Formula, Symmetry, System, Theory, Remark, "Log10 of the equilibrium pairing constant (the pairs' concentration over the product of the lone atoms', all per host atom, in dilute solution at 100 °C)", "Log10 of the equilibrium pairing constant (the pairs' concentration over the product of the lone atoms', all per host atom, in dilute solution at 400 °C)"
orthorhombic nickel monosilicide (NiSi), "Pnma, orthorhombic", "pair of off-center substitutional N atoms on Ni sites, MnP type structure, 96-site supercell", RPBE on rescaled r²SCAN geometries, "not checked against measurements; may include binding to the vacancy beside N; the two sharing one site, which wasn't tried, may be lower; the interaction reaches far, so further shells and periodic images may matter; only an order of magnitude, with no vibrational entropy", 20.4, 11.4
Ru, P63/mmc, "C-F pair (interstitial C and F off-centre on a vacant Ru site), 96-site supercell", r2SCAN meta-GGA, "not checked against measurements; may include binding to the vacancy beside F; the interaction reaches far, so further shells and periodic images may matter; only an order of magnitude, with no vibrational entropy", 12.3, 7.0
Cu, Fm-3m, "Ni-H pair (Ni on Cu's site and interstitial H), 108-site supercell", PBEsol on rescaled r²SCAN geometries, "not checked against measurements; only an order of magnitude, with no vibrational entropy", 3.2, 2.2
cubic metallic rhodium (Rh), "Fm-3m, cubic", "interstitial-substitutional C-F pair, with F replacing Rh and displaced from the ideal lattice site,, 108-site supercell", PBEsol on rescaled r²SCAN geometries, "not checked against measurements; may include binding to the vacancy beside F; only an order of magnitude, with no vibrational entropy", 6.2, 3.7
cubic iridium (Ir), "Fm-3m, cubic", "O-S pair (both atoms off-center substitutionals on Ir sites), 108-site supercell", r2SCAN meta-GGA, "not checked against measurements; may include binding to the vacancies beside the guests; the two sharing one site, which wasn't tried, may be lower; only an order of magnitude, with no vibrational entropy", 12.8, 7.1